Calculated properties

With RPBE//rev-vdW-DF2, we obtain for the reaction Mo(CH2CHCH2)Cp(CO)2* → Mo(cyclo[CCHCHCHCH])(CH2CHCH2)(CO)2* + H* on Mo(111) (remark: this method puts whole depositions too far uphill) a reaction energy relative to isolated adsorbed species, without coadsorbate interactions of -1.22 eV.
With rev-vdW-DF2//r²SCAN+rVV10, we obtain for the reaction HfCp(NMe2)3 → Hf(C5H5)(NMe2)2* + NMe2* (HfCp(NMe2)3 = (cyclopentadienyl)tris(dimethylamido)hafnium) at a full inhibitor layer of ethanol (bound by EtOH → C2H5O* + ½ H2; 5.7 per nm²) on pristine Ru(0001) (lateral cell area: 1.57 nm²) (remark: not checked against measurements; a product has no bond to the surface, and might desorb; includes a rearrangement of the surface; the inhibitors move aside, over an unknown barrier) a ΔEr for forming the adsorbed products from the non-interacting reactants of -0.71 eV.